a-HfO<sub>2</sub> (6.7 OH/nm²), reaction O-H* + Hf(OiPr)4 → O-Hf(OiPr)3* + iPrOH (Hf(OiPr)4 = tetraisopropoxohafnium) at a full inhibitor layer of bis(dimethylamino)dimethylsilane (bound by SiMe2(NMe2)2 + H* → SiC4H12N* + C2H7N; 1.7 per nm²), 1.19 nm² cell, gas at 10 Pa | transition-state theory on ωB97M-V//r2SCAN+rVV10 (remark: not checked against measurements; a surface atom is drawn up, over an unknown barrier; crowded by its periodic images; from a constrained structure, not a true saddle; one patch of a glass that a learned potential made; the top may be a constrained point on the way into the layer; with estimated vibrations) | activation energy of the reaction from the adsorbed state, from the local Arrhenius slope at 250 °C: 1.32 eV | log10 of the forward rate constant from the adsorbed state (s⁻¹) at 250 °C: -1.5
bare W(110), MoOF4 adsorbed on a full inhibitor layer of aniline (bound by aniline → C6H6N* + ½ H2; 2.7 per nm²), less one molecule per cell,, 1.48 nm² cell, gas at 10 Pa | transition-state theory on rev-vdW-DF2//r2SCAN+rVV10 (remark: not checked against measurements; with estimated vibrations) | common logarithm of the fraction of sites occupied by the intact molecule at equilibrium at 400 °C, disregarding reactions: 0.0
bare TiN(100) surface, reaction Ru(tmm)(CO)3 → Ru(tmm)(CO)2* + CO* (Ru(tmm)(CO)3 = tricarbonyl(trimethylenemethane)ruthenium) at a full inhibitor layer of methanesulfonic acid (bound by MeSO3H → CH3SO3* + ½ H2; 5.6 per nm²), less one molecule per cell,, 1.78 nm² cell | rev-vdW-DF2//r2SCAN+rVV10 (remark: not checked against measurements; its electronic state is in doubt) | E<sub>TS</sub> relative to the separated reactants: 1.24 eV | reaction barrier from the adsorbed state: 1.90 eV | transition-state energy difference between the inhibited and uninhibited surfaces (inhibited − uninhibited, each at its best site): 1.54 eV | reaction energy from the separated reactants to the adsorbed products: 0.35 eV
bare Cu(111), reaction Ru(tmm)(CO)3 → Ru(tmm)(CO)2* + CO* (Ru(tmm)(CO)3 = tricarbonyl(trimethylenemethane)ruthenium) at a full inhibitor layer of 1,3-diisopropylimidazol-2-ylidene (bound by IiPr → IiPr*; 1.3 per nm²), less one molecule per cell,, 1.48 nm² cell, gas at 10 Pa | transition-state theory on rev-vdW-DF2//r2SCAN+rVV10 (remark: not checked against measurements; with estimated vibrations) | activation energy of the reaction from the adsorbed state, from the local Arrhenius slope at 250 °C: 0.35 eV | log10 of the forward rate constant from the adsorbed state (s⁻¹) at 250 °C: 9.7 | log10 of the rate constant of the reverse reaction in s⁻¹ at 250 °C: 2.4 | log₁₀ of the forward reaction rate per surface site (s⁻¹) at 250 °C, back reaction ignored: 0.6
TiN(111), with a full layer of NH in the places of the next N versus methylated amorphous SiO2 (a model of SiOCH), with 2.8 Si-CH3 and 1.4 OH per nm², initial uptake of tricarbonyl(2,3-dimethylbutadiene)ruthenium with no inhibitor, precursor at 10 Pa | transition-state theory on optB88-vdW//r2SCAN+rVV10 (no better than guessing on published processes) (remark: r2SCAN+rVV10 missed its lab check on sticking probabilities; first steps on ideal surfaces, not a film's selectivity; one patch of a glass that a learned potential made; the limits are for a further step that takes 1 s or no time; the slab may have a lower form; this approach missed its lab check on selectivity; uptake on NH-covered TiN may be too low; uptake on SiOCH may be too low) | lower limit of log10 of the uptake rate on NH-covered TiN over that on SiOCH (150 °C): -12.3 | lower limit of log10 of the uptake rate on NH-covered TiN over that on SiOCH (250 °C): -11.9 | lower limit of log10 of the uptake rate on NH-covered TiN over that on SiOCH (350 °C): -11.7 | upper limit of log10 of the uptake rate on NH-covered TiN over that on SiOCH (150 °C): -2.5 | upper limit of log10 of the uptake rate on NH-covered TiN over that on SiOCH (250 °C): 0.3 | upper limit of log10 of the uptake rate on NH-covered TiN over that on SiOCH (350 °C): 1.7
bare Mo(110), reaction Mo(CO)6 → Mo(CO)5* + CO* at a full inhibitor layer of 3-hexyne (bound by hexyne → C6H9* + ½ H2; 3.3 per nm²), 1.54 nm² cell, gas at 10 Pa | transition-state theory on optB88-vdW//r2SCAN+rVV10 (remark: not checked against measurements; an unconfirmed saddle; with estimated vibrations) | activation energy of the reaction from the adsorbed state, from the local Arrhenius slope at 250 °C: 1.89 eV | log10 of the forward rate constant from the adsorbed state (s⁻¹) at 250 °C: -9.3 | log10 of the rate constant of the reverse reaction in s⁻¹ at 250 °C: -9.8 | base-10 logarithm of the reactive sticking coefficient, 250 °C: -21.1
a-Si<sub>3</sub>N<sub>4</sub> surface bearing 4.3 NH<sub>2</sub> groups and 4.3 NH groups per nm², reaction N-H* + Mn(EtCp)2 → N-Mn(EtCp)* + EtCpH (Mn(EtCp)2 = bis(ethylcyclopentadienyl)manganese), 1.16 nm² cell | optB88-vdW//r2SCAN+rVV10 (remark: not checked against measurements; its edge-sharing tetrahedra may be unusually reactive; one patch of a glass that a learned potential made; the slab has a lower form) | ΔE<sub>des</sub> (gaseous product): 0.94 eV
a-Al<sub>2</sub>O<sub>3</sub> with 7.2 F/nm², reaction Ru(dmbd)(CO)3 → Ru(dmbd)(CO)2* + CO (Ru(dmbd)(CO)3 = tricarbonyl(2,3-dimethylbutadiene)ruthenium), 1.11 nm² cell, gas at 10 Pa | transition-state theory on optB88-vdW//r2SCAN+rVV10 (remark: r2SCAN+rVV10 missed its lab check on sticking probabilities; one patch of a glass that a learned potential made; the slab has a lower form) | activation energy of the reaction from the adsorbed state, from the local Arrhenius slope at 250 °C: 1.46 eV | log10 of the forward rate constant from the adsorbed state (s⁻¹) at 250 °C: -0.4 | log10 of the rate constant of the reverse reaction in s⁻¹ at 250 °C: 10.7 | base-10 logarithm of the reactive sticking coefficient, 250 °C: -7.1